r2SCAN gives Al₁₂Ge [R3̄] a shear modulus of 36 GPa and a Young's modulus of 94 GPa.

r2SCAN gives Zr5Ge3 [I4/mcm] a mean energy of a set of vacancies of 2.09 eV.

HSE06 gives MgSb₂Te₄ [Fd3̄m] a calculated least direct gap of 1.69 eV and a calculated band gap with spin-orbit coupling of 1.04 eV.

r2SCAN gives orthorhombic potassium calcium fluoride [Pnma] a shear modulus of 24 GPa and a Young's modulus of 63 GPa.

r2SCAN+rVV10, against HSE06's band edges gives interstitial H in inverse perovskite Sr₃SnO a defect's deepest level, from the nearer band edge of 0.04 eV, a defect's donor level, below the conduction-band bottom of 0.12 eV, a defect's acceptor level, above the valence-band top of 0.04 eV and a formation energy of interstitial H⁺ at the valence-band top of 1.20 eV.

HSE06 gives SrLaInS₄ [Pnma] a calculated band gap of 2.6 eV.

r2SCAN gives InTaN₂ [P6₃/mmc] an energy of formation of -0.5 eV/atom.

r2SCAN gives Pa3Zr2N5 [R-3m] a net moment of 0.0 μB/atom.

r2SCAN gives RbGaSi2S6 [P1] a volume of 24 Å³/atom.

HSE06 gives double perovskite Ba₂CaTeO₆ a volume of 15 Å³/atom.

r2SCAN+rVV10 gives Sr₃Zn₂As₂Se₂ [R3̄m] a net moment of 0.0 μB/atom.

r2SCAN predicts that a neutral Ca vacancy in Ca6Au2Si9 [Fmm2] has a change of the net moment by a vacancy of 0.00 μB.